Simulation summary

With PBEsol, we obtain for Fe2NiSi (F-43m) an electron phonon coupling lambda (carriers by spin, minority) of 0.61 and a transport electron phonon coupling (carriers by spin, minority) of 0.75. Calculations on holes in CaRh2Ge2 (I4/mmm) with HSE06 + SOC yield a Seebeck coefficient at 600 K (doping 1e+18 per cm³) of 1 μV/K, a Seebeck coefficient at 600 K (doping 1e+19 per cm³) of 1 μV/K, a Seebeck coefficient at 600 K (doping 1e+20 per cm³) of 0 μV/K and a Seebeck coefficient at 600 K (doping 1e+21 per cm³) of 0 μV/K. Calculations on rhombohedral CsNdTe2 (R-3m, No. 166) with r²SCAN+rVV10 yield a rms displacement along one axis at 0 K (Cs) of 0.049 Å, a rms displacement along one axis at 0 K (Nd) of 0.039 Å and a rms displacement along one axis at 0 K (Te) of 0.041 Å. With r2SCAN, we obtain for rhombohedral Sr3GeN3 (R-3, No. 148) (remark: without LO-TO splitting) a highest zone-center phonon frequency of 591 cm⁻¹. With r²SCAN+rVV10, we obtain for triclinic tin monosulfide (P-1, No. 2) (at 300 K) a frequency below which heat is carried in 100 nm grains (50%) of 42 cm-1 and a frequency below which heat is carried in 100 nm grains (90%) of 186 cm-1. With PBEsol, we obtain for orthorhombic Ni5Pt (Cmmm, No. 65) an electron phonon coupling lambda (carriers by spin, minority) of 0.36 and a transport electron phonon coupling (carriers by spin, minority) of 0.39. With r2SCAN, we obtain for rhombohedral Zn4Se3S (R3m, No. 160) a mean on site force constant (Zn) of 102 N/m, a mean on site force constant (Se) of 148 N/m and a mean on site force constant (S) of 135 N/m. With r2SCAN, we obtain for hexagonal perovskite Ba5Ta4O15 a thermal expansion at 300 K (a) of 10.1 ppm/K, a thermal expansion at 300 K (b) of 10.1 ppm/K and a thermal expansion at 300 K (c) of 12.1 ppm/K. Calculations on SrIn2Se4 (Cccm) with HSE06 yield an electronic permittivity of 6.01, a refractive index of 2.45, a birefringence of 0.354, a reflectance below the gap of 0.177 and an electronic polarisability of 30.3 Å³ per formula unit. With r²SCAN+U, we obtain for pyrochlore Hg2Ni2OF6 a rms displacement along one axis at 298 K (Hg) of 0.092 Å, a rms displacement along one axis at 298 K (Ni) of 0.075 Å, a rms displacement along one axis at 298 K (O) of 0.098 Å and a rms displacement along one axis at 298 K (F) of 0.104 Å. With r2SCAN, we obtain for SnSb2O6 (P-31m) a mean longitudinal polar phonon of 40 meV. With HSE06 + SOC, we obtain for holes in Ca4Sb2S (I-42d) a highest power factor over relaxation time (with a coefficient of at least 100 microvolt per K, 300 K) of 2.6 ×10¹⁰ W/(m K² s).